First-principles data

compound  system  theory  remark  result
substrate-free cubic CeO2 film (Fm-3m fluorite phase, (110) orientation, 8 cation layers)  at -2% biaxial strain, bare  r2SCAN+rVV10  this method missed its lab check  change from the bulk in the spacing between cation layers 1 and 2 (counted from the surface, mean of both faces) -11.7 %; change from the bulk in the spacing between cation layers 2 and 3 (counted from the surface, mean of both faces) 5.5 %; change from the bulk in the spacing between cation layers 3 and 4 (counted from the surface, mean of both faces) -2.3 %; change from the bulk in the spacing between cation layers 4 and 5 (counted from the surface, mean of both faces) 1.7 %
reaction MoH2Cp2(g) + 10 H2O(g) → Mo(s) + 10 CO(g) + 16 H2(g)  -  ωB97M(2) with measured sublimation enthalpies  the same calculation in ωB97M-V missed its lab check  reaction enthalpy at 298 K 11.08 eV
cyclo[C(CH2CH3)(SiCl2)CHCHCHCH] adsorbed on Ru/Si-terminated CsCl-type RuSi(110)  -  rev-vdW-DF2  -  shortest bond from adsorbate Si to surface Ru 2.37 Å; shortest bond from adsorbate Si to surface Si 2.79 Å; shortest bond from adsorbate Cl to surface Ru 2.60 Å; shortest bond from adsorbate C to surface Ru 2.24 Å; longest C-C bond length within the adsorbate 1.58 Å; C-Si bond length within the adsorbate 1.96 Å
surface reaction Ti(NH)F2_ads → TiF2_ads + NH_ads at the N/Ti-terminated (100) surface of TiN  -  RPBE//rev-vdW-DF2  this method puts whole depositions too far uphill  reaction energy (each species adsorbed separately) 1.76 eV
aqueous [VO(H3SiO4)(OH)(H2O)3]⁺  distorted octahedral, singlet, ligand bound by 1 O, protonated at O ×3; ligand, in any protonation state: silicate  ωB97M-V/SMD//B3LYP-D4 with no outer waters  -  intrinsic atomic orbital charge on V 1.50 e; intrinsic atomic orbital charge on the H3SiO4 ligand -0.34 e; mean intrinsic atomic orbital charge per water ligand 0.16 e; intrinsic atomic orbital charge on the hydroxide ligand -0.27 e; intrinsic atomic orbital charge on the oxo ligand -0.37 e; intrinsic atomic orbital charge on the most positive H 0.450 e
gas-phase electron-impact dissociative ionization TaCl4(NSi2H6) + e⁻ → Cl⁺ + TaCl3(NSi2H6) + 2e⁻  -  B2GP-PLYP-D3(BJ)//ωB97X-D3(BJ)  not checked against measurements  thermochemical threshold energy at 0 K 16.89 eV
gas-phase reaction WCl5Br → WCl5 + Br  -  ωB97M-V//PBE0-D3(BJ)  unsure, as CCSD(T) disagrees; spin-orbit coupling is treated only roughly  bond dissociation enthalpy at 298 K 105.1 kJ/mol; Gibbs energy of reaction at 298 K and 1 bar 63 kJ/mol; Gibbs energy of reaction at 500 K and 1 bar 34 kJ/mol; Gibbs energy of reaction at 700 K and 1 bar 6 kJ/mol
single Li atom on freestanding pristine monolayer 1T-TiS2  at the transition state for passing through  r2SCAN+rVV10  -  deformation energy of the sheet 2.39 eV